Simulation summary

| compound | symmetry | case | functional | remark | result |
|---|---|---|---|---|---|
| V3Mo5N8 | P-3m1 | neutral Mo vacancy (site 3 of 3), 32-atom cell | r2SCAN | - | mean outward displacement of first-shell atoms from the defect site 0.003 angstrom; max. displacement of host atoms 0.170 angstrom |
| Au4In5Sn3 | I-42m | - | MACE-MPA-0 (machine-learned potential) | - | Hill shear modulus 16.88 GPa; E_VRH 46.23 GPa; elastic stiffness c11 85.59 GPa; elastic stiffness c12 45.55 GPa; elastic stiffness c13 45.49 GPa; elastic stiffness c33 85.50 GPa |
| FePt2 | P6_3/mmc | - | LDA | - | magnetic moment per atom 1.3 Bohr magnetons per atom |
| Hf3Ru4Ge | Pmmm | As substituting for Ge, 1 in 4 | r2SCAN | - | a 3.239 angstrom; unit-cell parameter b 4.450 angstrom; unit-cell parameter c 8.915 angstrom; ⟨d_NN⟩ (dopant site, 14-fold coordination) 2.905 angstrom; change in cell volume per atom 0.251 % |
| Ti3Sn | Pm-3m | Nb substituting for Sn, sublattice concentration 1/8 | r2SCAN+rVV10 | - | substitutional energy 1.4 eV |
| NbS | P3m1 | Li substituting for Nb, sublattice concentration 1/18 | r2SCAN | - | density of states within about 0.4 eV of the Fermi energy 0.541 states/eV per atom |
| SrBa2PbTe4 | P2/m | - | PBEsol | - | m_h* (harmonic average over directions) 0.525 m₀ |
| Y8FeGa2 | C2/m | (110) surface, 14.3 Å film | PBEsol | - | surface energy γ 1.1 J m-2 |
| 2H-WS2 | - | neutral interstitial Ar, supercell of 24 atoms, under tungsten-rich conditions | PET-MAD-S 1.6 (machine-learned potential) | doubtful: it includes the strain energy of another functional's geometry | energy of formation 3.6 eV |
| HfVGe | P4/nmm | - | PET-MAD-S 1.6 (machine-learned potential) | - | average volume per atom 16 Å³/atom |
| ScAgZrSe4 | Imma | Al substituting for Sc, sublattice concentration 1/4 | HSE06 | - | calculated maximum gap around the Fermi energy 1.016 eV; calculated energy gap between occupied and unoccupied states 1.016 eV |
| ZrCuSn | P-6m2 | As substituting for Sn, 1 in 12 | HSE06 | - | substitutional energy -0.4 eV |
| BaAuO2 | R-3m | (11-20) surface, 10.4 Å film | r2SCAN | - | surface energy γ 0.4 J m-2 |
| Y2SbTe | P4/mmm | - | r2SCAN | - | average volume per atom 30 Å³/atom |
| rock salt SrO | Fm-3m | Bi substituting for Sr, sublattice concentration 1/16 | WC | doubtful: the moment doesn't fit the electron count, so bands are partly filled on this k-mesh | total spin magnetic moment of the cell 0.775 μB; maximum local spin moment 0.054 μB |
| Sc4PS4 | I4/m | neutral S vacancy, 36-atom cell, from the pure elements | PET-OMAD-S (machine-learned potential) | - | energy of formation 4.3 eV |